{"formula": "Ca5NbN4F2", "sg": "Amm2", "case": "Sb substituting for Nb, 1 in 4", "xc": "optPBE-vdW", "remark": "doubtful: the cells may differ in a second way, such as a distortion that only some of them made, so their differences needn't come from the stated change", "density of electronic states g(E) within roughly 0.4 eV on either side of the Fermi level [states/eV per atom]": 0.165}
{"formula": "Re2Mo2S5TeSe2", "sg": "Pm", "xc": "r2SCAN+D3(BJ)", "ρ_calc [g/cm3]": 7.249, "mean nearest-neighbour distance [Å]": 2.423, "lattice parameter along the a axis [Å]": 5.587, "unit-cell edge length b [Å]": 3.218, "c-axis length [Å]": 12.87, "interaxial angle β in the conventional cell [degrees]": 90.89}